With r²SCAN, we obtain for Ga$_{3}$PSe$_{3}$ (space group C222$_{1}$, no. 20) a r2SCAN electronic dielectric constant of 7.63.